DFT results

According to HSE06 on r2SCAN geometries, an In atom (bonded to 6 O; 3.58 Å from the defect) at an O vacancy (charge 0; the missing O was bonded to 1 In, 1 Ga and 1 Zn; nearest metals Ga at 1.5 Å, Zn at 1.6 Å, In at 2.2 Å, Zn at 3.3 Å and Zn at 3.4 Å) in a-InGaZnO (In:Ga:Zn = 2:1:2) (remark: such values missed their lab check, which had only other elements; a learned potential made the glass) has a C_Q(¹¹⁵In) of -203 MHz.
According to optB88-vdW//rev-vdW-DF2, H2* → 2 H* on Mo(111) (remark: not checked against measurements) has a surface reaction energy ΔE, each adsorbate in its own cell of -0.91 eV.
At the rev-vdW-DF2 level, butanal adsorbed on bare TiN(100) (coverage 0.86 per nm², intact) (remark: the same calculation in r2SCAN+rVV10 missed its lab check) shows an Ead (negative values indicate attraction to the surface) of -1.20 eV.
At the ωB97M-V//r2SCAN+rVV10 level, the reaction Hf(HCOO)* + 3 F* → Hf vacancy + HfF3(HCOO)(g) at a top Hf atom (originally bonded to already come out onto the surface, 6.3 Å from its site, and has 6 F) on fluorinated (-111) facet of m-HfO2 carrying 18.3 F per square nanometre (1.31 nm² cell of a rebuilt version of the surface) (remark: not checked against measurements; the surface has many rebuilt forms, and lower ones may exist; the surface is metastable, as it has a lower form) shows an etch product desorption energy of 3.21 eV.
According to DFT-r2SCAN, a Zn atom (bonded to 4 O; to 5 O without the defect; 3.85 Å from the defect) at an O vacancy holding two H (charge +2; as one H on metal and a hydroxyl; the missing O was bonded to 1 In, 1 Ga and 1 Zn; nearest metals Zn at 1.7 Å, Ga at 2.0 Å, In at 2.8 Å, Zn at 3.3 Å and Zn at 3.3 Å) in amorphous In-Ga-Zn oxide (In:Ga:Zn = 5:1:6) (remark: not checked against measurements; a learned potential made the glass; without the cell's charged background, about 0.2 eV higher per unit of positive charge; with the core hole its sign may differ) has a ΔEB(Zn 1s, initial state) with respect to the pristine-film Zn average of 0.14 eV and an initial-state chemical shift of the Zn 1s XPS binding energy from the same atom's defect-free value of 0.20 eV.
According to DFT-PBEsol, the band of the symmetric Si-Cl stretch of Cl bonded to Si (mixed with the Ge-Si stretch of Si bonded to three Cl and Ge; skeletal bend at Si bonded to three Cl and Ge; one mode per cell) at the reacting site after the step SiCl2(g) + Cl* → SiCl3* (at a surface Ge atom next to Si) on chlorine-covered 2×1 silicon (001) surface (cell area 2.4 nm²) (remark: not checked against measurements; the product may have lower forms) has an integrated IR absorption intensity per cell, polarised along the surface normal of 19 km/mol.
At the r2SCAN+rVV10 level, the reaction O-H* + MoO2Cl2 → O-MoO2Cl* + HCl at a full inhibitor layer of ethanethiol (bound by EtSH + OH* → C2H5S* + H2O; 4.5 per nm²) on amorphous Al2O3 with 7.2 OH per nm² (1.11 nm² cell) (remark: an unconfirmed saddle; one patch of a glass that a learned potential made; the slab has a lower form) shows a Bader atomic charge of the O atom taking part in the reaction, at the transition state of -1.33 e, a Bader atomic charge of the H atom taking part in the reaction, at the transition state of 0.59 e, a Bader atomic charge of the Mo atom taking part in the reaction, at the transition state of 2.52 e and a Bader atomic charge of the Cl atom taking part in the reaction, at the transition state of -0.67 e.
At the scalar-relativistic CCSD(T) level, an isolated pair of neutral Ar and V atoms (lowest electronic state found, classical scattering by the repulsive part of the potential, by centre-of-mass energy) (remark: not checked against measurements) shows a cross section for momentum transfer at an energy of 100 eV of 3.38 Å², a cross section for momentum transfer at an energy of 300 eV of 1.92 Å², a cross section for momentum transfer at an energy of 1000 eV of 0.944 Å² and a cross section for momentum transfer at an energy of 3000 eV of 0.429 Å².
According to ωB97M-V//r2SCAN+rVV10, the reaction Ru(dmbd)(CO)3 → RuC9H10O3* (in which its C bonds to the surface's O; Ru(dmbd)(CO)3 = tricarbonyl(2,3-dimethylbutadiene)ruthenium) on hydroxylated m-ZrO2(-111), bridging OH coverage 4.5 nm⁻² (1.33 nm² supercell) (remark: not checked against measurements) has a reaction energy from the separated reactants to the adsorbed products, with the surface annealed of -0.72 eV.
According to r2SCAN+rVV10, atomic O adsorbed on bare anatase TiO2(001) (adsorbate loading of 0.78 per nm²) (remark: the real surface's reconstruction is left out; a bond of the surface opens) has a surface deformation energy of 2.24 eV, an adsorbate-slab interaction energy, excluding deformation energies of -5.22 eV, a dispersion component of the adsorption energy from the nonlocal correlation functional of -0.07 eV, a ΔZPE_ads of 0.08 eV and a highest harmonic wavenumber of the adsorbate of 1077 cm⁻¹.
At the ωB97M-V//ωB97X-D3(BJ) level, the gas-phase reaction SO(OH)⁻ → SO⁻ + OH (remark: not checked against measurements) shows a dissociation energy at 0 K of 2.81 eV.
According to DFT-r2SCAN, an O atom (bonded to 2 Ga and 1 Zn; 3.10 Å from the defect) at interstitial H (charge -1; as H on metal; nearest metals Zn at 1.6 Å, Ga at 2.4 Å, Zn at 2.8 Å, Zn at 2.9 Å and Zn at 3.0 Å) in a-InGaZnO (In:Ga:Zn = 1:3:6) (remark: such values missed their lab check; a learned potential made the glass; usually not the lowest form at this charge) has a ¹⁷O quadrupole coupling constant (C_Q) of 5.35 MHz and an asymmetry parameter η of the electric field gradient tensor of 0.54.
At the harmonic transition-state theory on RPBE//rev-vdW-DF2 level, CH2C* → CH2* + C* on Al/Ir-terminated IrAl(110) shows a log10 kf(200 °C) in s⁻¹ of -9.8, a log10 kf(300 °C) in s⁻¹ of -5.8, a log10 kf(400 °C) in s⁻¹ of -3.0 and a log10 of the reverse rate constant in s⁻¹ at 300 °C, per site at unit coverages of 5.6.
According to B2GP-PLYP-D3(BJ)//ωB97X-D3(BJ), the gas-phase dissociative ionization e⁻ + Si(NMe2)(OH) → Si(NMe2) + OH⁺ + 2 e⁻ (remark: not checked against measurements) has a minimum energy thermochemically required for the reaction at 0 K of 18.02 eV.
According to transition-state theory on optB88-vdW//r2SCAN+rVV10, the reaction C6H6 → C6H5* + H* (by C-H scission) on clean ruthenium (0001) surface (1.01 nm² slab cell, gas phase at 10 Pa) (remark: r2SCAN+rVV10 missed its lab check on sticking probabilities; assumes that the H is carried off) has a log10 of net reaction events per site per second at 150 °C, disregarding competing reactions of 3.6, a log10 of net reaction events per site per second at 250 °C, disregarding competing reactions of 4.4, a log10 of net reaction events per site per second at 350 °C, disregarding competing reactions of 4.4 and a log10 of net reaction events per site per second at 450 °C, disregarding competing reactions of 4.3.
According to CCSD(T)//ωB97X-D3(BJ), gaseous V(NH2)3 (name: triamidovanadium) (remark: not checked against measurements; spin-contaminated) has an ionization energy without geometry relaxation of 7.57 eV.
At the B2GP-PLYP-D3(BJ)//ωB97X-D3(BJ) level, the gas-phase ion-pair formation e⁻ + SiMe2(OiPr) → SiMe(OiPr)⁺ + CH3⁻ + e⁻ (remark: not checked against measurements) shows a minimum energy thermochemically required for the reaction at 0 K of 9.84 eV.
According to a collision-limit estimate on CCSD(T)//PBE0-D3(BJ) with Lindemann falloff, the gas-phase reaction SiH2Cl2 → SiHCl2 + H (remark: not checked against measurements) has a log10(k_max / s⁻¹) at 300 °C in 100 Pa N2, with k_max an upper bound on the rate constant of -20.2.
According to r2SCAN+rVV10, polar orthorhombic (Pca21) Hf0.5Zr0.5O2 with Y on 12.5% of the cation sites, Ge on 6.25% of the cation sites and compensating vacancies on 3.12% of the O sites (stress-free, one quasi-random Hf13Zr13Y4Ge2O62 cell) has a mean Bader net atomic charge on yttrium of 2.26 e, a mean Bader net atomic charge on hafnium of 2.72 e, a mean Bader net atomic charge on zirconium of 2.68 e, a mean Bader net atomic charge on germanium of 2.48 e and a mean Bader net atomic charge on oxygen of -1.36 e.
According to r2SCAN+rVV10, SiCl4 adsorbed on Si0.5Ge0.5(100)-(2×1), with one H on each dimer atom (coverage 0.82 per nm², intact) (remark: not checked against measurements; one random arrangement of the alloy) has an Ead (negative values indicate attraction to the surface) of -0.32 eV.
At the one-shot HSE06 on r2SCAN+rVV10 orbitals and geometries level, a free-standing (001) slab of polar orthorhombic (Pca21) Hf0.5Zr0.5O2 with 2 cation layers (polar axis along c, alternating Hf and Zr planes, clean surfaces labeled by the as-cut polarization) (remark: not checked against measurements; the film left that phase as it relaxed, and what it became depends on the search) shows a surface excess energy per unit area relative to the parent crystal, averaged over both sides of 1.209 J/m2 and a ΔE_tot w.r.t. the bulk P21/c phase of 1064.6 meV per cation.
At the HSE06-D3(BJ)//r2SCAN+rVV10 level, the reaction N-H* + Ru(tmm)(CO)3 → N-Ru(CO)3(tmm·H)* (Ru(tmm)(CO)3 = tricarbonyl(trimethylenemethane)ruthenium) on amorphous Si2N2O surface model with NH2, OH and NH groups at respective areal densities of 1.7, 3.4 and 3.4 nm⁻² (1.18 nm² supercell) (remark: not checked against measurements; its edge-sharing tetrahedra may be unusually reactive; one patch of a glass that a learned potential made; the slab has a lower form) shows a reaction energy before product desorption, relative to the separated reactants of 0.19 eV.
According to r2SCAN with semicore states, an O atom (bonded to 1 Ga and 2 Zn at 1.82 to 2.05 Å) in a-InGaZnO (In:Ga:Zn = 1:3:2) (pristine structure from quench run 3) (remark: such values missed their lab check; a learned potential made the glass) has a ¹⁷O quadrupole coupling constant (C_Q) of 4.55 MHz.
According to RPBE, Fe (iron) (Im-3m) (tensile axis ∥ [111], all other σij = 0) (remark: the same calculation in PBEsol missed its lab check; functionals differ widely for this metal; in PBEsol an instability sets in before the peak) has an ideal tensile strength (ITS, first local maximum in true stress) of 24.6 GPa.